Computed values

Crystal, Symmetry, Case, Theory, Intrinsic resistivity at 300 K [μΩ-cm], measured
CuBaSiGe2, I4mm, -, GGA-PBEsol, 11.9, -
intermetallic Sr2AgGa3, P-6m2, -, GGA-PBEsol, 45.8, -
titanium indium nitride (Ti2In2N), R-3m, -, r²SCAN, 39.1, -
intermetallic TaAl4, R-3m, -, GGA-PBEsol, 14.7, -
intermetallic RhIrCu4, P4/mmm, -, GGA-PBEsol, 12.6, -
HfZr3N4, Pm-3m, -, GGA-PBEsol, 10.9, -
WNbCN, Amm2, -, GGA-PBEsol, 14.8, -
WMoN, C2/m, -, GGA-PBEsol, 37.8, -
hafnium tantalum tungsten nitride (Hf2TaW2N5), P3m1, -, r²SCAN, 50.6, -
intermetallic Ba2ZnAu, P3m1, -, GGA-PBEsol, 112.0, -
copper oxide (CuO), P4_2/mmc, +2.4% uniaxial strain along [001], GGA-PBEsol, 32.2, -
WRu2Ag, Cmcm, -, GGA-PBEsol, 62.5, -
calcium lanthanum aluminum silicide (CaLaAl2Si2), P-3m1, -, GGA-PBEsol, 51.2, -
TiMoPtAl, Pmmm, -, GGA-PBEsol, 38.3, -
rutile-type IrO2, -, -1% uniaxial strain along [100], GGA-PBEsol, 7.9, "unstrained IrO2 (rutile, P42/mnm): resistivity 49 μΩ cm (300 K)"
Sc2GeSe, R-3m, on the lattice of Sc2GeS, GGA-PBEsol, 21.1, -